DFT results

* MoOCl<sub>3</sub>(g) + 3/2 H<sub>2</sub>O(g) → Mo(s) + 5/4 O<sub>2</sub>(g) + 3 HCl(g): rev-vdW-DF2 (remark: this method missed its lab check, putting depositions too far uphill) reaction energy (electronic) 6.48 eV, thermodynamic driving force as ΔG of reaction at 200 °C, each gas at 1 bar 5.32 eV, thermodynamic driving force as ΔG of reaction at 300 °C, each gas at 1 bar 5.14 eV, thermodynamic driving force as ΔG of reaction at 400 °C, each gas at 1 bar 4.95 eV
* zincblende BN, point defect Li<sub>i</sub>, in the lowest form on its migration path: DFT-PBEsol (remark: not checked against measurements) elastic dipole P at charge +1, Fermi level at the valence band maximum, with P<sub>ij</sub> = P δ<sub>ij</sub> (positive for expansion of the host) 14.0 eV
* Al3Sc (Pm-3m), Ta on Al's site: RPBE + defect scattering theory (remark: not checked against measurements) dρ_0/dc (c → 0) 25.0 μΩ cm per at.%
* β-Si3N4(0001) with 6.0 OH and 6.0 NH per nm², reaction O-H* + HfCp(NMe2)3 → O-Hf(NMe2)3* + CpH (HfCp(NMe2)3 = (cyclopentadienyl)tris(dimethylamido)hafnium), 1.50 nm² cell, gas at 10 Pa: transition-state theory on optB88-vdW//r2SCAN+rVV10 (remark: r2SCAN+rVV10 missed its lab check on sticking probabilities; an approximate top, which may be no true saddle; the slab has a lower form; with estimated vibrations) log10 k<sub>fwd</sub> (k<sub>fwd</sub> in s⁻¹, adsorbed reactant) at 250 °C 2.2
* amorphous indium gallium zinc oxide with an atomic ratio of In:Ga:Zn = 1:3:6, O atom (bonded to 1 In, 1 Ga and 1 Zn; 3.93 Å from the defect) at an O vacancy holding one H (charge +1; as H on metal; the missing O was bonded to 1 Ga and 2 Zn; nearest metals Ga at 1.8 Å, Zn at 1.9 Å, Zn at 2.3 Å, Zn at 2.6 Å and Ga at 3.3 Å): DFT-r2SCAN (remark: not checked against measurements; a learned potential made the glass; without the cell's charged background, about 0.2 eV higher per unit of positive charge; with the core hole its sign may differ) initial-state ΔBE(O 1s) vs. the O mean in the defect-free film -0.25 eV, ΔE<sub>B</sub>(O 1s, initial state) with respect to the same site in the defect-free cell 0.09 eV
* the gas-phase dissociative ionization e⁻ + MoCl(PMe3) → Mo(PMe3)⁺ + Cl + 2 e⁻: B2GP-PLYP-D3(BJ)//ωB97X-D3(BJ) (remark: not checked against measurements) thermochemical threshold at 0 K 9.90 eV
* Al(CH<sub>3</sub>CH(CH<sub>2</sub>)CH<sub>3</sub>)2F surface species on the Al-terminated (110) facet of Al<sub>3</sub>Ta: detailed balance with unit sticking on r2SCAN+rVV10//rev-vdW-DF2 (remark: the same calculation in rev-vdW-DF2 missed its lab check on binding energies) log10 of the desorption rate constant in s⁻¹ at 200 °C -3.3, log10 of the desorption rate constant in s⁻¹ at 300 °C 0.6, log10 of the desorption rate constant in s⁻¹ at 400 °C 3.4
* gas-phase reaction Al(CH3)BrCl → AlCl + CH3Br: r2SCAN-D4//PBE0-D3(BJ) (remark: not checked against measurements) ΔH<sub>rxn</sub> at 298 K 304.9 kJ/mol
* F adsorbed on clean Cu(111), coverage 1.5 nm⁻², removal of one surface atom as Cu(g), 0.66 nm² cell: rev-vdW-DF2//r2SCAN+rVV10 (remark: not checked against measurements; an upper bound) E<sub>removal</sub> (easiest site found, any ligands from the surface) 4.13 eV
* otherwise hydrogen-terminated 4H-SiC(000-1) surface with steps one bilayer high, reaction SiH4(g) → SiH3* + H* (dissociative adsorption) at two neighbouring atoms of a step's edge (bare Si and bare Si), 2.62 nm² cell: r2SCAN+rVV10 (remark: its electronic state is in doubt) Bader atomic charge Q(H) of the reacting atom in the transition-state structure -0.68 e
* a free-standing (001) film of 6 cation layers cut from polar orthorhombic (Pca21) HfO2, polar axis c, 1×2 cell, with 2 × (OH⁻ added on the positive face and H⁺ added on the negative face), doped with 1 Al for Hf and 1 interstitial H per 52 Å² cell, dopants in the outermost cation layer at the polarization's negative face: r2SCAN+rVV10 (remark: not checked against measurements) ΔE<sub>sol</sub>(Al) (corundum + H<sub>2</sub>O in, monoclinic HfO<sub>2</sub> out) -1.045 eV per Al
* amorphous SiO<sub>2</sub> surface bearing 4.1 OH groups per nm², reaction O-H* + Hf(OiPr)4 → O-Hf(OiPr)3* + iPrOH (Hf(OiPr)4 = tetraisopropoxohafnium) at a full inhibitor layer of (dimethylamino)trimethylsilane (bound by SiMe3(NMe2) + H* → SiC3H9* + C2H7N; 2.8 per nm²), less one molecule per cell,, 1.45 nm² cell, gas at 10 Pa: transition-state theory on rev-vdW-DF2//r2SCAN+rVV10 (remark: not checked against measurements; crowded by its periodic images; from a constrained structure, not a true saddle; one patch of a glass that a learned potential made; the slab has a lower form; with estimated vibrations) Arrhenius parameter E<sub>a</sub> for the rate constant from the adsorbed state at 250 °C 0.22 eV, log10 k<sub>fwd</sub> (k<sub>fwd</sub> in s⁻¹, adsorbed reactant) at 250 °C 8.7
* aqueous complexation of [Zr(C<sub>2</sub>H<sub>4</sub>NO<sub>2</sub>)(OH)<sub>3</sub>(H<sub>2</sub>O)] by C<sub>2</sub>H<sub>5</sub>NO<sub>2</sub> to produce [Zr(C<sub>2</sub>H<sub>4</sub>NO<sub>2</sub>)<sub>2</sub>(OH)<sub>2</sub>(H<sub>2</sub>O)<sub>2</sub>], ligand, in any protonation state: glycinate: r2SCAN-D4/SMD//B3LYP-D4 with 12 explicit outer waters (remark: not checked against measurements, and ωB97M-V/SMD's mean absolute error on binding constants is 1.8 log units) base-10 logarithm of the equilibrium constant at 25 °C 3.1
* 2×1-reconstructed clean Ge(001), reaction SiH3Cl(g) → SiH3* + Cl* (dissociative adsorption; the two halves go to facing atoms of two dimer rows) at whichever two nearby dimer atoms give the lowest path (bare Ge and bare Ge), 2.56 nm² cell: RPBE//r2SCAN+rVV10 (remark: not checked against measurements) E<sub>ads</sub> before reaction (negative = bound) 0.15 eV, reaction energy from separated reactants to product -0.47 eV, reaction energy ΔE, separated reactants → product, at the most favorable site found -0.77 eV
* amorphous Ga2O3, Ga atom (bonded to 5 O; 3.36 Å from the defect) at an O vacancy holding two H (charge 0; as two H on metals; the missing O was bonded to 4 Ga; nearest metals Ga at 1.8 Å, Ga at 2.1 Å, Ga at 2.2 Å, Ga at 2.3 Å and Ga at 3.2 Å): HSE06 on r2SCAN geometries (remark: such values missed their lab check; a learned potential made the glass) gallium-71 quadrupolar coupling C_Q -16.0 MHz
* reaction Ti(N(CH3)2)2Cl* + Al(CH3)2Cl2* → Ti(N(CH3)2)2(CH3)Cl* + Al(CH3)Cl2* on Al-terminated γ-TiAl(110): r2SCAN+rVV10//rev-vdW-DF2 (remark: this method puts whole depositions too far uphill; the slab's lower magnetic state isn't used) surface reaction energy ΔE, each adsorbate in its own cell -0.34 eV
* amorphous In-Ga oxide (In:Ga = 3:1), In atom (bonded to 6 O; 3.74 Å from the defect) at an O vacancy holding two H (charge +2; as one H on metal and a hydroxyl; the missing O was bonded to 1 In and 2 Ga; nearest metals Ga at 1.7 Å, Ga at 2.2 Å, In at 2.4 Å, In at 3.2 Å and Ga at 3.4 Å): DFT-r2SCAN (remark: such values missed their lab check, which had only other elements; a learned potential made the glass; includes a lasting rearrangement of the glass) ¹¹⁵In NMR quadrupolar coupling parameter C_Q -230 MHz, asymmetry η<sub>Q</sub> of the quadrupole coupling tensor 0.51
* wurtzite GaN with Zn on 8.33% of the cation sites and Ti on 8.33% of the cation sites, (0001) film at 0% biaxial strain, one quasi-random Ga40Zn4Ti4N48 cell: DFT-r2SCAN (remark: not checked against measurements) kt2 (electromechanical coupling) 1.7 %
* transition state of the gas-phase ligand exchange Cu(Me-amd) + AlH3 → CuH + AlH2(Me-amd), singlet path, step 2 of 2; Me-amd: N,N'-dimethylacetamidinate: ωB97X-D3(BJ) Al-N internuclear distance for the bond formed in going from reactants to products 1.92 Å, Mayer bond index of the Al-N bond that the reaction creates 1.00
* the gas-phase dissociative ionization e⁻ + ZrCl2Br2 → ZrClBr2⁺ + Cl + 2 e⁻: ωB97M-V//ωB97X-D3(BJ) (remark: not checked against measurements) thermochemical threshold at 0 K 12.63 eV
* gas-phase dissociative ionization e⁻ + InMe2(NHtBu) → InMe(NHtBu) + CH3⁺ + 2 e⁻: r2SCAN-D4//ωB97X-D3(BJ) (remark: not checked against measurements) thermochemical threshold at 0 K 12.59 eV
* Sr-doped m-ZrO<sub>2</sub> (P21/c), 3.12 cat% Sr, with 1.56% compensating O vacancies, clamped to the polar phase's (001) plane at +1% biaxial strain, in its own lowest orientation, one quasi-random Zr31SrO63 cell: DFT-r2SCAN (remark: not checked against measurements) energy relative to the polar orthorhombic Pca2_1 film -34.6 meV per formula unit
* adsorbed Ni(CH<sub>3</sub>N(CH<sub>3</sub>)CH<sub>2</sub>C(CH<sub>3</sub>)O) fragment on the mixed Ni–Si-terminated (111) facet of NiSi: RPBE//rev-vdW-DF2 (remark: the same calculation in rev-vdW-DF2 missed its lab check) formation energy relative to Ni(s), CH<sub>4</sub>(g), H<sub>2</sub>O(g), NH<sub>3</sub>(g) and H<sub>2</sub>(g) 4.97 eV
* Ru (P6<sub>3</sub>/mmc, hexagonal), point defect Br<sub>i</sub>, under 1 bar each of HBr and H2, if no compound forms: r2SCAN+rVV10 on rescaled r2SCAN geometries (remark: not checked against measurements; the small cell strains the interstitial, raising its energy) log10 of the bromine solubility (atoms per host atom) at 100 °C -141.4, log10 of the bromine solubility (atoms per host atom) at 400 °C -80.9, log10 of the bromine solubility (atoms per host atom) at 800 °C -52.8
* Si DB backed by three C atoms near the 4H-SiC(11-20)/SiO<sub>2</sub> interface, 0.8 Å into the 4H-SiC from interface 2, total charge 0, reaction: Si-H → bare Si + H in a nearby bond: DFT-r2SCAN (remark: one path at one site in one model; the bonds that change differ from those named; an end point may not be fully relaxed; a higher saddle may be missing; more than one step, with one saddle converged; the path dips below its end; the same calculation in HSE06 missed its lab check) reverse barrier 1.31 eV
* Pd2Si (P-62m), interstitial F, under 1 bar each of HF and H2, if no compound forms: PBEsol on rescaled r2SCAN geometries (remark: not checked against measurements) log10 of the fluorine solubility (atoms per host atom) at 100 °C -32.6, log10 of the fluorine solubility (atoms per host atom) at 400 °C -20.1, log10 of the fluorine solubility (atoms per host atom) at 800 °C -14.3
* B/Ir(211) adlayer system with atomic B, 1.09 nm² cell: rev-vdW-DF2 (remark: at best metastable in rev-vdW-DF2; lies above a mixture of thinner and denser layers in rev-vdW-DF2) mean formation energy per adsorbate at 7.3 per nm², against BH<sub>3</sub>(g) and H<sub>2</sub>(g) -1.60 eV
* lone Ni ad-atom on Ag(111), unreacted with the surface: RPBE (remark: the same calculation in r2SCAN+rVV10 missed its lab check) single-atom adsorption strength relative to the gas-phase atom (higher = more strongly bound) 2.05 eV
* amorphous indium gallium zinc oxide with an atomic ratio of In:Ga:Zn = 1:1:2, O atom (neighbours Zn at 1.88 Å (which has 3 O), In at 2.12 Å (5 O), In at 2.19 Å (5 O); 2.44 Å from the defect) at an O vacancy (charge +2; the missing O was bonded to 1 In and 3 Zn; nearest metals In at 2.1 Å, Zn at 2.3 Å, Zn at 2.5 Å, Zn at 2.8 Å and Ga at 3.4 Å): DFT-r2SCAN (remark: not checked against measurements; a learned potential made the glass; without the cell's charged background, about 0.2 eV higher per unit of positive charge; with the core hole its sign may differ) initial-state ΔBE(O 1s) vs. the O mean in the defect-free film -0.04 eV, ΔE<sub>B</sub>(O 1s, initial state) with respect to the same site in the defect-free cell 0.60 eV
* amorphous InGaZnO4, O atom (bonded to 3 In and 1 Zn; 2.62 Å from the defect) at an O vacancy (charge 0; the missing O was bonded to 3 In and 1 Zn; nearest metals In at 1.5 Å, In at 2.0 Å, In at 2.4 Å, Zn at 2.5 Å and Zn at 3.1 Å): LAK on r2SCAN geometries (remark: such values missed their lab check; a learned potential made the glass) ¹⁷O NMR quadrupolar coupling parameter C_Q 2.98 MHz
* second reaction intermediate of Si–N bond cleavage by H2O, assisted by HF, in the Si(NH<sub>2</sub>)<sub>2</sub>F-NHSiH<sub>3</sub> cluster model of silicon nitride in water, 3 further explicit waters, etchant at 1 mol/L, associative path; at this point: adduct: ωB97M-V/SMD//B3LYP-D4 Wiberg bond index (WBI) for the Si-N bond to the departing group 0.76, charge of the central Si in Knizia's intrinsic atomic orbital scheme 1.81 e, IAO partial charge of the leaving nitrogen atom -1.19 e, Wiberg bond index of the newly formed Si–O bond 0.67
* fluorinated α-Al<sub>2</sub>O<sub>3</sub>(0001) with 15.3 F/nm², ligand transfer F* + BBr3 → Br* + BFBr2, which hands Br to a top Al atom (originally bonded to 3 O and 3 F), 1.37 nm² cell: HSE06-D3(BJ)//r2SCAN+rVV10 (remark: not checked against measurements; a surface atom is also pulled from its site) energy change from the separated reactants to the products as adsorbed, desorption not included 1.56 eV